Relaxed structures from a DFT study of interstitial Mn in Ga3AlP4 (P-43m)

They can include metastable forms and reference structures, such as a clean host or a free molecule. Learned potentials proposed many of the starting structures, and made any amorphous part.

A periodic cell (Al6Ga18MnP24, charge -1, atomic moments summing to 2.6 μB), relaxed in r2SCAN with forces of up to 0.11 eV/Å left:
49
Lattice="-5.4595 -5.4595 5.4595 -5.4595 5.4595 5.4595 -5.4595 0 -10.9189" pbc="T T T"
Ga -8.144 0.006 -8.177
P -9.52 -1.332 -6.808
P -6.779 1.376 -6.814
Ga -8.166 -2.712 -5.459
Al -5.425 0.007 -5.451
Al -10.883 0.017 -5.438
Ga -8.149 2.737 -5.445
P -9.51 -4.085 -4.085
P -12.235 -1.37 -4.095
P -6.808 -1.347 -4.103
P -9.513 1.376 -4.076
P -12.26 4.1 -4.09
Ga -10.879 -2.725 -2.729
Ga -13.552 -0.022 -2.687
Ga -8.147 0.013 -2.719
Ga -2.642 0.028 -2.745
Ga -10.88 2.752 -2.724
P -9.53 -1.347 -1.373
P -4.07 -1.294 -1.448
P -14.973 -1.353 -1.341
P -12.23 1.392 -1.34
P -6.788 1.365 -1.349
P -9.515 4.106 -1.349
Ga -8.209 -2.724 0.01
Al -16.34 0.002 0.024
Al -10.885 0.003 0.009
Al -5.406 0.017 0.016
Ga -8.163 2.713 0.004
Mn -5.277 -2.71 0.072
P -9.522 -4.098 1.377
P -12.233 -1.364 1.378
P -6.814 -1.39 1.369
P -9.512 1.352 1.368
P -4.065 1.367 1.399
P -6.797 4.06 1.373
Ga -10.878 -2.742 2.746
Ga -13.602 0.007 2.739
Ga -10.871 2.745 2.672
Ga -5.424 -2.742 2.809
Ga -8.136 0.019 2.757
Ga -5.423 2.735 2.759
P -6.799 -4.089 4.14
P -9.503 -1.378 4.1
P -12.209 1.385 4.126
P -6.795 1.382 4.129
Ga -8.171 -2.735 5.488
Al -10.871 -0.064 5.495
Ga -8.198 2.743 5.458
P -9.565 1.276 6.937

A periodic cell (Al6Ga18MnP24, charge +2, atomic moments summing to 4.4 μB), relaxed in r2SCAN:
49
Lattice="-5.4595 -5.4595 5.4595 -5.4595 5.4595 5.4595 -5.4595 0 -10.9189" pbc="T T T"
P -6.826 1.327 -6.843
Ga -8.207 2.705 -5.567
Ga -8.218 -2.749 -5.46
Al -5.512 0.02 -5.407
P -9.582 -4.107 -4.102
P -6.826 -1.418 -4.097
P -9.588 1.317 -4.106
P -4.073 1.326 -4.093
Ga -10.936 -2.75 -2.735
Ga -8.203 -0.134 -2.72
Ga -2.725 -0.026 -2.7
Ga -11.05 2.708 -2.726
Mn -8.199 2.715 -2.718
P -4.099 -1.388 -1.36
P -12.328 1.327 -1.35
P -9.579 -1.419 -1.34
P -6.81 1.317 -1.337
P -9.592 4.089 -1.33
Ga -8.182 -2.749 0.019
Al -10.891 0.023 -0.034
Al -5.42 -0.066 0.059
Ga -8.195 2.703 0.124
P -12.268 -1.371 1.349
P -6.835 -1.39 1.382
P -1.401 -1.377 1.353
P -9.573 1.325 1.403
P -4.099 1.353 1.379
P -6.818 4.086 1.39
Ga -10.805 -2.75 2.742
Ga -5.468 -2.761 2.738
Ga -8.18 -0.029 2.748
Ga -2.757 -0.031 2.73
Ga -13.655 0.091 2.738
Ga -5.47 2.697 2.737
Ga -10.919 2.712 2.752
P -6.832 -4.111 4.103
P -9.54 -1.374 4.125
P -4.105 -1.391 4.096
P -12.274 1.356 4.122
P -6.837 1.353 4.099
P -4.125 4.087 4.086
Al -5.521 -0.068 5.419
Ga -8.188 -2.763 5.471
Al -10.919 -0.022 5.477
Ga -8.212 2.694 5.463
Al -5.483 5.438 5.461
P -6.84 -1.39 6.839
P -9.566 1.346 6.834
Ga -8.213 -0.028 8.177

A periodic cell (Al6Ga18MnP24, charge +1, atomic moments summing to 3.7 μB), relaxed in r2SCAN:
49
Lattice="-5.4595 -5.4595 5.4595 -5.4595 5.4595 5.4595 -5.4595 0 -10.9189" pbc="T T T"
P -6.907 1.371 -6.811
Ga -8.262 -2.689 -5.524
Al -5.487 0.05 -5.48
Ga -8.265 2.748 -5.459
P -9.626 -4.115 -4.081
P -6.855 -1.32 -4.117
P -9.628 1.391 -4.092
P -4.154 1.378 -4.068
Ga -11.074 -2.694 -2.72
Mn -8.254 -2.725 -2.721
Ga -5.445 -2.688 -2.71
Ga -2.777 0.019 -2.714
Ga -8.253 0.081 -2.716
Ga -10.992 2.747 -2.724
Ga -5.513 2.75 -2.71
P -12.353 1.378 -1.365
P -6.887 -4.113 -1.348
P -9.658 -1.324 -1.321
P -4.141 -1.327 -1.336
P -6.875 1.392 -1.343
P -9.632 4.076 -1.331
Al -5.518 0.028 0.017
Al -0.098 0 -0.015
Ga -8.242 2.744 0.026
Ga -8.248 -2.686 0.09
Al -11.021 0.05 0.05
P -12.338 -1.38 1.364
P -6.875 -1.323 1.391
P -1.431 -1.346 1.383
P -9.606 1.374 1.382
P -4.159 1.395 1.374
P -6.887 4.113 1.38
Ga -5.523 -2.709 2.742
Ga -13.717 -0.112 2.746
Ga -2.801 0.021 2.724
Ga -5.522 2.748 2.742
Ga -8.248 0.021 2.759
P -6.891 -4.058 4.101
P -9.619 -1.341 4.105
P -4.173 -1.322 4.095
P -6.886 1.393 4.108
P -4.161 4.117 4.106
Ga -8.261 -2.711 5.466
Al -10.954 0.003 5.504
Al -5.531 0.028 5.471
Ga -8.244 2.746 5.474
P -6.908 -1.328 6.822
P -9.615 1.402 6.843
Ga -8.27 0.02 8.199

A periodic cell (Al6Ga18MnP24, charge +1, atomic moments summing to 3.7 μB), relaxed in r2SCAN with forces of up to 0.30 eV/Å left:
49
Lattice="-5.4595 -5.4595 5.4595 -5.4595 5.4595 5.4595 -5.4595 0 -10.9189" pbc="T T T"
Ga -8.1 -0.07 -8.102
P -9.535 -1.389 -6.796
P -6.789 1.366 -6.796
P -9.533 4.081 -6.813
Ga -8.17 -2.754 -5.438
Al -10.885 -0.018 -5.434
Al -5.443 -0.011 -5.439
Ga -8.177 2.713 -5.45
Al -10.893 5.439 -5.44
P -9.534 -4.114 -4.08
P -12.252 -1.372 -4.07
P -6.803 -1.376 -4.085
P -4.066 1.341 -4.079
P -9.529 1.355 -4.075
P -12.252 4.071 -4.082
Ga -10.894 -2.751 -2.721
Ga -8.214 -0.062 -2.741
Ga -13.625 -0.018 -2.708
Ga -2.743 0.011 -2.657
Ga -10.907 2.702 -2.719
P -6.834 -4.079 -1.374
P -6.82 1.333 -1.353
P -9.559 4.089 -1.364
P -9.55 -1.383 -1.334
P -4.08 -1.405 -1.349
P -12.268 1.353 -1.348
Ga -8.178 -2.74 0.016
Al -5.425 -0.066 0.031
Al -10.917 -0.015 0.013
Ga -8.269 2.719 0.017
Mn -5.492 2.741 0.127
P -12.284 -1.374 1.376
P -6.806 -1.397 1.39
P -9.555 1.333 1.396
P -3.999 1.298 1.418
P -6.843 4.161 1.355
Ga -10.907 -2.745 2.684
Ga -5.418 -2.745 2.739
Ga -13.639 -0.015 2.744
Ga -8.139 -0.002 2.734
Ga -10.916 2.718 2.737
Ga -5.427 2.664 2.791
P -6.776 -4.112 4.097
P -9.546 -1.368 4.122
P -6.806 1.335 4.131
Ga -8.088 -2.77 5.487
Al -10.913 0.104 5.457
Ga -8.162 2.718 5.483
P -9.51 1.361 6.849

A periodic cell (Al6Ga18MnP24, atomic moments summing to 3.2 μB), relaxed in r2SCAN with forces of up to 0.12 eV/Å left:
49
Lattice="-5.4595 -5.4595 5.4595 -5.4595 5.4595 5.4595 -5.4595 0 -10.9189" pbc="T T T"
Ga -8.174 0.052 -8.176
P -9.551 -1.391 -6.803
P -6.801 1.34 -6.786
P -9.551 4.032 -6.796
Al -10.893 5.425 -5.461
Ga -8.179 -2.78 -5.367
Al -10.927 -0.042 -5.426
Al -5.45 -0.04 -5.437
Ga -8.178 2.69 -5.428
P -9.557 -4.149 -4.06
P -12.267 -1.433 -4.086
P -6.81 -1.393 -4.066
P -9.54 1.308 -4.079
P -4.089 1.329 -4.076
P -12.252 4.102 -4.085
Ga -10.905 -2.768 -2.701
Ga -13.634 -0.117 -2.71
Ga -8.173 -0.032 -2.701
Ga -2.729 -0.041 -2.715
Mn -13.64 2.695 -2.733
Ga -10.866 2.681 -2.713
Ga -5.453 2.687 -2.714
P -9.539 -1.4 -1.35
P -4.086 -1.398 -1.338
P -12.27 1.294 -1.315
P -6.814 1.334 -1.338
P -9.545 4.061 -1.342
Ga -8.188 -2.772 0.015
Al -10.885 -0.056 0.041
Al -5.453 -0.039 0.021
Ga -8.183 2.692 0.021
P -12.277 -1.4 1.39
P -6.832 -1.394 1.374
P -9.547 1.34 1.39
P -4.106 1.343 1.373
P -6.822 4.059 1.384
Ga -5.527 -2.781 2.74
Ga -8.192 -0.035 2.745
Ga -5.465 2.694 2.746
Ga -13.636 -0.038 2.754
Ga -10.907 2.696 2.754
P -6.83 -4.149 4.123
P -9.548 -1.405 4.104
P -12.278 1.339 4.109
P -6.816 1.312 4.108
Ga -8.175 2.684 5.444
Ga -8.193 -2.769 5.471
Al -10.934 -0.057 5.452
P -9.581 1.29 6.84

A periodic cell (Al6Ga18MnP24, charge -1, atomic moments summing to 2.6 μB), relaxed in r2SCAN with forces of up to 0.11 eV/Å left:
49
Lattice="-5.4595 -5.4595 5.4595 -5.4595 5.4595 5.4595 -5.4595 0 -10.9189" pbc="T T T"
Ga -8.185 0.014 -8.19
P -6.842 1.369 -6.807
Al -5.467 0.014 -5.451
Ga -8.206 2.766 -5.468
Ga -8.242 -2.674 -5.433
P -9.539 -4.106 -4.087
P -6.818 -1.351 -4.087
P -9.513 1.363 -4.062
Mn -11.079 0.049 -2.793
Ga -10.934 -2.786 -2.745
Ga -5.454 -2.712 -2.723
Ga -13.605 0.021 -2.726
Ga -8.121 0.027 -2.716
Ga -2.728 0.023 -2.727
Ga -10.924 2.798 -2.718
P -6.82 -4.068 -1.357
P -9.589 -1.324 -1.374
P -4.098 -1.339 -1.357
P -9.542 4.132 -1.353
P -6.803 1.404 -1.331
P -12.262 1.457 -1.258
Ga -8.197 -2.704 0.006
Al -5.463 0.016 0.017
Ga -8.186 2.765 0.009
Al -10.922 0.042 0.057
P -9.562 -4.078 1.37
P -12.284 -1.352 1.371
P -6.831 -1.338 1.374
P -1.364 -1.338 1.357
P -9.527 1.399 1.387
P -4.116 1.373 1.383
P -6.82 4.124 1.366
Ga -10.919 -2.707 2.732
Ga -5.466 -2.708 2.734
Ga -13.628 0.007 2.739
Ga -5.465 2.756 2.734
Ga -8.174 0.036 2.75
P -6.828 -4.074 4.097
P -9.57 -1.323 4.089
P -4.105 -1.328 4.084
P -6.823 1.408 4.112
Ga -8.256 -2.742 5.435
Al -5.453 -5.439 5.454
Al -10.915 0.039 5.474
Al -5.473 0.014 5.451
Ga -8.199 2.751 5.472
P -6.791 -1.451 6.73
P -9.544 1.388 6.847
P -9.547 -1.333 9.539

A periodic cell (Al6Ga18MnP24, charge -1, atomic moments summing to 2.7 μB), relaxed in r2SCAN:
49
Lattice="-5.4595 -5.4595 5.4595 -5.4595 5.4595 5.4595 -5.4595 0 -10.9189" pbc="T T T"
P -6.823 -1.313 -9.523
Ga -8.182 0.043 -8.157
P -9.565 -1.316 -6.807
P -6.818 1.416 -6.794
Al -10.927 -5.416 -5.435
Ga -8.199 -2.677 -5.441
Al -10.923 0.042 -5.432
Al -5.464 0.045 -5.425
Ga -8.18 2.78 -5.426
P -9.56 -4.046 -4.077
P -12.288 -1.316 -4.066
P -6.836 -1.319 -4.074
P -9.558 1.417 -4.074
Ga -10.917 -2.677 -2.706
Ga -5.523 -2.695 -2.689
Ga -13.644 0.042 -2.692
Ga -8.199 0.041 -2.714
Ga -2.743 0.027 -2.693
Ga -10.921 2.778 -2.708
P -6.826 1.394 -1.354
P -6.846 -4.073 -1.329
P -15.002 -1.314 -1.323
P -9.555 -1.316 -1.336
P -4.168 -1.347 -1.27
P -12.284 1.42 -1.338
P -9.572 4.148 -1.341
Ga -8.201 -2.7 0.029
Al -10.928 0.042 0.025
Al -5.478 0.06 0.041
Ga -8.184 2.773 -0.035
P -6.762 4.102 1.34
P -9.559 -4.061 1.398
P -12.284 -1.314 1.401
P -6.828 -1.338 1.385
P -9.565 1.411 1.385
P -4.077 1.392 1.382
Ga -5.387 2.763 2.749
Mn -8.183 2.868 2.741
Ga -10.92 -2.691 2.755
Ga -5.471 -2.697 2.758
Ga -13.666 0.039 2.753
Ga -8.196 -0.013 2.754
P -6.832 -4.062 4.122
P -9.568 -1.334 4.134
P -6.823 1.414 4.122
Ga -8.185 -2.689 5.483
Al -10.922 0.056 5.487
Ga -8.205 2.771 5.546
P -9.563 1.391 6.871

A periodic cell (Al12Ga36MnP48, charge +1, atomic moments summing to 3.7 μB), relaxed in r2SCAN:
97
Lattice="5.4595 10.9189 5.4595 5.4595 5.4595 -10.9189 -5.4595 10.9189 -5.4595" pbc="T T T"
P 1.33 17.762 -14.968
Ga 2.734 10.909 -13.643
Ga 2.727 16.398 -13.554
P 1.356 15.001 -12.273
P 4.112 17.755 -12.263
P 4.092 23.2 -12.279
Al 5.464 10.922 -10.911
Ga 2.741 13.645 -10.919
Al 0.004 16.384 -10.918
Al 5.466 16.372 -10.903
Ga 2.727 19.109 -10.908
Al 5.452 21.822 -10.922
P 4.08 9.564 -9.563
P 1.367 12.281 -9.565
P -1.371 15.021 -9.564
P 4.092 15.012 -9.551
P 1.363 17.743 -9.555
P 6.819 17.751 -9.553
P 4.089 20.475 -9.552
P 6.805 23.176 -9.54
Ga 2.73 10.93 -8.186
Ga 8.182 10.922 -8.189
Ga 5.459 13.648 -8.186
Ga 0.054 13.7 -8.234
Ga 2.74 16.389 -8.19
Ga 8.177 16.38 -8.193
Ga 5.456 19.111 -8.187
Ga 2.726 21.838 -8.189
Ga 5.457 24.564 -8.19
Ga 5.405 8.239 -8.141
P -1.315 12.302 -6.851
P 4.088 6.819 -6.818
P 1.378 9.543 -6.836
P 6.827 9.56 -6.816
P 4.098 12.282 -6.823
P 1.379 15.024 -6.818
P 6.825 15.015 -6.826
P 4.1 17.747 -6.819
P 1.364 20.473 -6.826
P 6.823 20.474 -6.824
P 4.096 23.202 -6.827
Mn -2.73 10.91 -5.454
Al 0.083 10.926 -5.461
Al 5.46 10.924 -5.451
Ga 2.741 13.647 -5.46
Ga 8.183 13.646 -5.461
Ga -2.736 13.699 -5.464
Al -0.003 16.38 -5.463
Al 5.458 16.373 -5.461
Al 10.857 16.394 -5.466
Ga 2.725 19.104 -5.465
Ga 8.178 19.107 -5.458
Al 5.458 21.836 -5.466
Ga 2.734 24.566 -5.47
Ga 2.731 8.187 -5.449
P 1.364 6.818 -4.099
P -1.376 9.53 -4.103
P 4.095 9.555 -4.095
P 1.377 12.295 -4.084
P 6.824 12.289 -4.094
P -1.364 15.019 -4.09
P 4.094 15.014 -4.097
P 9.549 15.01 -4.094
P 1.362 17.744 -4.097
P 6.82 17.742 -4.098
P 4.098 20.466 -4.101
Ga -0.048 19.085 -2.768
Ga 2.729 21.854 -2.799
Ga 2.738 5.465 -2.727
Ga 0.037 8.172 -2.698
Ga 5.46 8.188 -2.731
Ga 2.742 10.919 -2.725
Ga 0 13.647 -2.729
Ga 5.46 13.65 -2.731
Ga 2.725 16.368 -2.738
Ga 8.184 16.38 -2.731
Ga 5.462 19.103 -2.731
P 1.357 4.104 -1.375
P -1.361 6.819 -1.365
P 4.096 6.829 -1.363
P 1.373 9.568 -1.36
P 4.099 12.289 -1.366
P 1.362 15.012 -1.37
P 6.829 15.012 -1.369
P 4.114 17.714 -1.383
P 1.367 20.428 -1.363
Ga 2.728 8.188 -0.002
Al 5.456 10.914 -0.012
Ga 2.727 13.644 -0.003
Al 5.467 16.361 0.003
Ga 2.73 18.979 -0.004
P 1.364 6.83 1.364
P 4.081 9.569 1.354
P 6.812 12.295 1.35
P 4.092 15.011 1.363
Ga 5.457 13.649 2.728
P 4.083 12.295 4.083

A periodic cell (Al12Ga36MnP48, atomic moments summing to 3 μB), relaxed in r2SCAN:
97
Lattice="5.4595 10.9189 5.4595 5.4595 5.4595 -10.9189 -5.4595 10.9189 -5.4595" pbc="T T T"
P 1.351 17.704 -14.996
Ga 2.729 10.909 -13.638
Ga 2.723 16.362 -13.548
P 1.342 14.991 -12.259
P 4.105 17.752 -12.266
Ga 2.741 13.638 -10.922
Al -0.01 16.389 -10.925
Ga 2.726 19.109 -10.912
Al 5.448 21.824 -10.919
P 4.087 9.563 -9.565
P 1.376 12.276 -9.567
P -1.378 15.036 -9.569
P 4.096 15.013 -9.557
P 1.359 17.744 -9.557
P 6.823 17.746 -9.553
P 4.087 20.47 -9.549
P 6.798 23.173 -9.533
Ga 0.06 13.71 -8.255
Ga 0 8.186 -8.183
Ga 5.459 8.219 -8.197
Ga -2.693 10.948 -8.2
Ga 2.725 10.915 -8.181
Ga 5.459 13.645 -8.191
Ga 2.741 16.389 -8.193
Ga 8.182 16.376 -8.186
Ga 5.461 19.108 -8.187
Ga 2.724 21.836 -8.188
Ga 5.447 24.555 -8.178
P -1.284 12.359 -6.906
P 4.107 6.833 -6.847
P 1.355 9.554 -6.822
P 6.831 9.562 -6.824
P 4.096 12.281 -6.825
P 1.383 15.031 -6.827
P 6.82 15.01 -6.823
P 4.101 17.747 -6.823
P 9.543 17.747 -6.826
P 1.36 20.473 -6.825
P 6.818 20.471 -6.818
P 4.088 23.194 -6.815
Ga 2.737 8.189 -5.473
Mn -2.686 10.92 -5.466
Al -0.012 10.938 -5.486
Al 5.455 10.913 -5.458
Ga 2.728 13.64 -5.463
Ga 8.18 13.638 -5.456
Ga -2.691 13.654 -5.495
Al -0.002 16.37 -5.462
Al 5.456 16.372 -5.459
Ga 2.73 19.107 -5.463
Ga 8.181 19.105 -5.456
Al 5.454 21.83 -5.453
Al 10.844 16.362 -5.442
P 1.376 6.82 -4.114
P -1.412 9.527 -4.07
P 4.09 9.553 -4.096
P 1.355 12.28 -4.101
P 6.813 12.278 -4.095
P -1.366 15.01 -4.093
P 4.09 15.009 -4.099
P 9.527 14.994 -4.074
P 1.369 17.738 -4.103
P 6.817 17.74 -4.095
P 4.092 20.465 -4.088
Ga -0.002 2.725 -2.725
Ga 2.728 5.461 -2.725
Ga 0.037 8.18 -2.73
Ga 5.455 8.186 -2.73
Ga 2.731 10.923 -2.732
Ga 0 13.642 -2.733
Ga 5.457 13.647 -2.731
Ga -2.725 16.383 -2.731
Ga 2.726 16.368 -2.734
Ga 8.18 16.377 -2.722
Ga 0 19.104 -2.748
P 1.363 4.091 -1.365
P -1.354 6.831 -1.38
P 4.094 6.823 -1.36
P 1.375 9.56 -1.362
P 4.098 12.284 -1.364
P 1.361 15.011 -1.365
P 6.817 15.011 -1.362
P 4.1 17.725 -1.372
P -1.357 17.751 -1.362
P 1.351 20.46 -1.316
Al -0.001 5.46 -0.006
Ga 2.73 8.187 0.004
Al 0.007 10.914 0.007
Al 5.459 10.916 0.001
Ga 2.729 13.645 0
Ga 8.185 13.646 0.003
Al 5.458 16.367 0.005
Ga 2.725 19.006 0.021
P 1.362 6.822 1.361
P 4.09 9.561 1.364
P 6.82 12.283 1.369
P 4.09 15.011 1.368

A periodic cell (Al12Ga36MnP48, charge +2, atomic moments summing to 4.4 μB), relaxed in r2SCAN:
97
Lattice="5.4595 10.9189 5.4595 5.4595 5.4595 -10.9189 -5.4595 10.9189 -5.4595" pbc="T T T"
P 1.335 17.766 -14.998
Ga 2.734 16.385 -13.535
P 4.086 12.283 -12.279
P 1.353 14.999 -12.269
P 4.114 17.762 -12.261
P 4.089 23.201 -12.269
Al 5.461 10.931 -10.911
Ga 2.74 13.651 -10.905
Al 0.006 16.384 -10.907
Al 5.467 16.372 -10.903
Ga 2.726 19.113 -10.902
Al 5.454 21.821 -10.922
P 4.088 9.564 -9.566
P 1.369 12.276 -9.56
P -1.376 15.021 -9.559
P 4.097 15.016 -9.55
P 1.364 17.746 -9.552
P 6.821 17.748 -9.554
P 4.092 20.476 -9.55
P 6.808 23.186 -9.541
Ga 0.005 8.187 -8.193
Ga 2.742 10.931 -8.186
Ga 8.181 10.932 -8.186
Ga 5.46 13.649 -8.187
Ga 0.065 13.713 -8.244
Ga 2.737 16.386 -8.193
Ga 8.172 16.376 -8.192
Ga 0.003 19.11 -8.189
Ga 5.458 19.108 -8.19
Ga 2.726 21.841 -8.194
Ga 5.452 24.566 -8.188
Ga 5.401 8.253 -8.13
P 4.095 6.813 -6.818
P 1.387 9.541 -6.841
P 6.834 9.563 -6.817
P -1.333 12.304 -6.842
P 4.102 12.285 -6.823
P 1.377 15.025 -6.815
P 6.82 15.016 -6.826
P 4.098 17.744 -6.827
P 9.531 17.762 -6.839
P 1.366 20.477 -6.831
P 6.822 20.476 -6.828
P 4.095 23.202 -6.828
Ga 2.745 8.19 -5.453
Mn -2.729 10.928 -5.461
Al 0.112 10.918 -5.457
Al 5.457 10.921 -5.453
Ga 8.169 13.646 -5.46
Ga 2.747 13.653 -5.462
Ga -2.729 13.766 -5.461
Al 0.005 16.389 -5.465
Al 5.456 16.378 -5.463
Al 10.808 16.38 -5.46
Ga 2.727 19.105 -5.48
Ga 8.173 19.114 -5.455
Al 5.463 21.842 -5.473
P 1.37 6.823 -4.109
P -1.336 9.536 -4.075
P 4.097 9.555 -4.093
P 1.388 12.3 -4.08
P 6.818 12.285 -4.096
P -1.348 15.035 -4.077
P 4.099 15.016 -4.097
P 9.53 15.003 -4.08
P 1.377 17.745 -4.1
P 6.818 17.744 -4.099
P 4.107 20.461 -4.114
Ga -0.063 19.051 -2.788
Ga 2.729 21.845 -2.845
Ga 2.74 5.475 -2.731
Ga 0.065 8.134 -2.668
Ga 2.747 10.917 -2.723
Ga 5.458 13.648 -2.731
Ga 0.01 13.65 -2.724
Ga 2.727 16.364 -2.736
Ga 8.175 16.386 -2.725
P 1.348 4.116 -1.387
P 4.099 6.828 -1.364
P 1.376 9.564 -1.357
P 4.099 12.288 -1.363
P 1.368 15.013 -1.363
P 6.822 15.016 -1.368
P 4.11 17.726 -1.38
P 1.336 20.461 -1.386
Ga 2.733 8.182 0.002
Al 5.457 10.912 -0.016
Ga 2.73 13.641 0
Ga 8.195 13.655 -0.018
Al 5.463 16.364 0.003
Ga 2.729 19 -0.001
P 6.807 12.306 1.34
P 1.364 6.83 1.364
P 4.086 9.567 1.359
P 4.09 15.015 1.361
Ga 5.45 13.652 2.723
Ga 2.734 16.367 2.735

A periodic cell (Al12Ga36MnP48, charge +1, atomic moments summing to 3.7 μB), relaxed in r2SCAN with forces of up to 0.16 eV/Å left:
97
Lattice="5.4595 10.9189 5.4595 5.4595 5.4595 -10.9189 -5.4595 10.9189 -5.4595" pbc="T T T"
P 1.35 15.03 -12.301
Ga 2.726 13.674 -10.995
Al -0.004 16.378 -10.92
Ga 2.735 19.116 -10.918
P 4.106 9.528 -9.572
P 1.362 12.245 -9.553
P -1.384 15.028 -9.566
P 4.131 15.042 -9.583
P 1.349 17.758 -9.567
P 4.092 20.48 -9.554
P 6.819 23.205 -9.555
Ga 5.464 8.177 -8.186
Ga 2.726 10.784 -8.188
Ga 8.19 10.921 -8.182
Mn 2.738 13.622 -8.184
Ga -0.079 13.671 -8.189
Ga 5.549 13.67 -8.193
Ga 2.723 16.444 -8.195
Ga 5.457 19.114 -8.194
Ga 2.727 21.841 -8.189
Ga 5.451 24.564 -8.199
P 4.093 6.822 -6.824
P 1.343 9.527 -6.809
P 6.821 9.555 -6.828
P -1.372 12.279 -6.818
P 4.089 12.25 -6.825
P 1.337 15.039 -6.787
P 6.839 15.03 -6.812
P 4.1 17.752 -6.817
P 1.363 20.481 -6.825
P 6.823 20.476 -6.825
P 4.09 23.21 -6.827
Ga 2.731 8.177 -5.453
Al -0.004 10.915 -5.458
Ga 8.198 13.646 -5.454
Ga -2.738 13.651 -5.459
Al 5.458 16.379 -5.457
Ga 2.723 19.115 -5.459
Ga 8.183 19.096 -5.469
Al 5.43 21.819 -5.486
Al 5.485 10.904 -5.433
Ga 2.724 13.668 -5.365
Al -0.035 16.415 -5.421
P 1.358 6.824 -4.095
P -1.369 9.556 -4.096
P 4.089 9.556 -4.096
P -4.097 12.284 -4.1
P 1.349 12.276 -4.085
P 6.823 12.294 -4.093
P -1.373 15.015 -4.094
P 4.105 15.03 -4.077
P 9.553 15.021 -4.098
P 6.818 17.743 -4.098
P 1.364 17.753 -4.09
P 4.092 20.476 -4.093
Ga 2.717 5.465 -2.724
Ga -0.002 8.192 -2.735
Ga 5.457 8.198 -2.722
Ga -2.727 10.924 -2.739
Ga 2.735 10.921 -2.726
Ga 5.462 13.645 -2.718
Ga -0.003 13.658 -2.727
Ga 2.723 16.385 -2.719
Ga 8.185 16.376 -2.731
Ga -0.003 19.115 -2.723
Ga 5.447 19.095 -2.732
Ga 2.722 21.837 -2.733
P 1.361 4.097 -1.366
P -1.362 6.821 -1.369
P 4.089 6.829 -1.368
P 1.364 9.555 -1.371
P -1.369 12.289 -1.368
P 4.094 12.284 -1.361
P 1.362 15.016 -1.367
P 6.819 15.02 -1.363
P -1.363 17.744 -1.363
P 4.091 17.743 -1.359
P 1.367 20.477 -1.365
Al -0.002 5.456 -0.001
Ga 2.731 8.198 0
Al 5.457 10.918 0.004
Al 0.037 10.956 -0.033
Ga 8.177 13.645 -0.006
Ga 2.733 13.656 0
Al 0.001 16.377 0
Al 5.453 16.377 0.003
Ga 2.725 19.107 0.001
P 1.371 6.817 1.352
P 4.091 9.556 1.365
P 1.369 12.294 1.367
P 6.821 12.286 1.362
P 4.092 15.017 1.368
Ga 2.738 10.926 2.726
Ga 5.457 13.648 2.728
Ga 2.724 16.377 2.725
P 4.098 12.284 4.094
Al 5.46 10.917 5.456

A periodic cell (Al12Ga36MnP48, atomic moments summing to 3.1 μB), relaxed in r2SCAN:
97
Lattice="5.4595 10.9189 5.4595 5.4595 5.4595 -10.9189 -5.4595 10.9189 -5.4595" pbc="T T T"
P 1.359 17.738 -15.008
Ga -0.001 13.646 -13.647
Ga 2.722 16.377 -13.64
P 4.065 12.254 -12.256
P 1.359 15.011 -12.277
Al 5.451 10.901 -10.904
Ga 2.719 13.643 -10.907
Al -0.005 16.374 -10.91
Ga 2.731 19.105 -10.917
P -1.362 14.99 -9.558
P 4.104 15.02 -9.575
P 1.365 17.74 -9.561
P 4.094 20.471 -9.555
P 6.818 23.198 -9.554
P 4.085 9.543 -9.546
P 1.358 12.276 -9.549
P 6.804 12.263 -9.531
Ga 2.732 5.46 -8.188
Ga 0.003 8.186 -8.187
Ga 5.458 8.185 -8.182
Ga -2.729 10.917 -8.187
Ga 2.731 10.916 -8.182
Ga 0.002 13.634 -8.18
Ga 5.451 13.656 -8.191
Ga 2.738 16.375 -8.198
Ga 8.183 16.38 -8.182
Ga 5.453 19.1 -8.189
Ga 2.731 21.838 -8.195
Ga 8.177 21.824 -8.188
P 4.098 6.82 -6.816
P 1.368 9.55 -6.816
P 6.837 9.551 -6.833
P -1.362 12.274 -6.814
P 4.089 12.301 -6.831
P 1.37 15.015 -6.837
P 6.822 15.015 -6.826
P 4.093 17.738 -6.823
P 9.549 17.737 -6.818
P 1.367 20.475 -6.827
P 6.813 20.464 -6.825
P 4.096 23.198 -6.825
Ga 2.772 8.218 -5.461
Al -5.457 10.917 -5.457
Al 5.512 10.97 -5.509
Ga 2.729 13.649 -5.455
Ga 8.201 13.658 -5.462
Al 0.018 16.379 -5.468
Al 5.458 16.372 -5.459
Ga 2.732 19.106 -5.46
Ga 8.183 19.102 -5.458
Al 5.458 21.832 -5.459
Ga 2.725 24.553 -5.463
Al 0.006 10.905 -5.448
Ga -2.727 13.632 -5.447
P 4.188 9.634 -4.175
P 1.336 6.794 -4.055
P -1.382 9.555 -4.096
P 1.366 12.28 -4.095
P 6.842 12.304 -4.098
P -1.357 15.022 -4.114
P 4.093 15.016 -4.092
P 9.56 15.019 -4.093
P 1.366 17.747 -4.096
P 6.82 17.739 -4.095
P 4.094 20.473 -4.093
Mn 2.746 8.184 -2.756
Ga 5.486 8.221 -2.769
Ga 2.769 10.918 -2.768
Ga 2.715 5.348 -2.716
Ga -0.101 8.164 -2.71
Ga 0.001 13.649 -2.736
Ga 5.458 13.645 -2.731
Ga -2.718 16.367 -2.73
Ga 2.726 16.374 -2.728
Ga 0.004 19.103 -2.722
P 4.055 6.811 -1.356
P -1.363 12.288 -1.373
P 4.097 12.275 -1.367
P 1.363 15.01 -1.366
P 6.828 15.013 -1.367
P -1.361 17.741 -1.365
P 4.093 17.744 -1.367
P 1.365 20.475 -1.364
P 1.343 4.062 -1.341
P 1.339 9.522 -1.345
Al 0.003 10.936 -0.009
Al 5.455 10.907 -0.005
Ga 2.734 13.646 -0.003
Al -0.001 16.371 -0.001
Al 5.458 16.372 -0.014
Ga 2.722 19.099 -0.001
Ga 2.708 8.181 0.1
P 4.099 9.56 1.381
P 1.368 12.287 1.361
P 6.817 12.276 1.362
P 4.1 15.017 1.365
Ga 5.45 13.634 2.731
